DFT results

[HSE06-D3(BJ)] α-cristobalite SiO2(101) with 4.9 single silanols per nm², band of the O-H stretch of OH bonded to Si (one mode per cell) at the reacting site after the step O-HfBr3* + NH3 → O-HfBr2(NH2)* + HBr (earlier: HfBr4 binds at O-H and loses Br as HBr), 1.6 nm² cell (remark: such values missed their lab check in r2SCAN+rVV10; the product may have lower forms): ω_harm = 3883 cm^-1